Simulation summary

r²SCAN run on cubic MnCo2Rh in F-43m, cubic finished: volume = 12.7 Å³ per atom
r²SCAN run on tetragonal LiFe2N2 in P-4m2, tetragonal finished: maximum on-site magnetic moment = 3.30 μB, volume magnetization μ_0M = 0.00 T, lowest energy among non-FM spin configurations, referenced to FM = -389.8 meV per magnetic atom
a test of r2SCAN+U's magnetic order (no splitting calculated) run on monoclinic MnVF7 in C2/m, monoclinic (remark: not an altermagnet) finished: average altermagnetic spin splitting (HSE06) = 0.000 eV
r2SCAN+rVV10 run on triclinic GaC in P-1, triclinic finished: net magnetization = 0.00 μ_B/atom
r²SCAN run on SrIr5Ge3 in Pnma finished: volume = 16.5 Å³ per atom
the learned potential PET-OMATPES, at its own relaxed structure and not DFT's run on tetragonal Ti2MnP2 in P4/nmm, tetragonal finished: equilibrium volume predicted by a machine-learned interatomic potential = 14.13 Å³ per atom, ML-potential energy of formation for structures optimised with the same potential = -1.079 eV per atom, MLIP energy above competing phases (MLIP-relaxed structures) = 73 meV atom⁻¹
r²SCAN run on tetragonal Be6P3N in I-4m2, tetragonal finished: calculated direct gap E_g^dir = 0.82 eV
r²SCAN run on monoclinic Sr2IrSiSe6 in P21, monoclinic finished: theoretical density = 5.55 g/cc, ΔE vs. competing phases = 57 meV atom⁻¹, crystal binding energy relative to isolated atoms = 4.25 eV per atom
r2SCAN+U run on tetragonal TiReO4 in I41md, tetragonal finished: calculated bandgap = 0.09 eV
PBEsol+DMFT at 600 K with a fixed double counting, paramagnetic run on monoclinic Mn2GeSi in P21, monoclinic, double counting: fixed, bands: pbesol, kelvin: 600 finished: DMFT spectral gap in the paramagnetic state = 0.0 eV, DMFT mass enhancement = 2.52, Sommerfeld coefficient γ per formula unit from DMFT = 37.3 mJ/(mol K²), largest long-lived local moment of the paramagnet along a single axis from dynamical mean-field theory = 1.19 μB, maximum instantaneous local moment along a single axis (DMFT) = 2.24 μB
HSE06 run on monoclinic La2TiVO6 in C2/m, monoclinic finished: calculated bandgap = 1.83 eV
r2SCAN+rVV10 run on monoclinic BiCu2InTe4 in C2/m, monoclinic finished: net magnetization = 0.00 μ_B/atom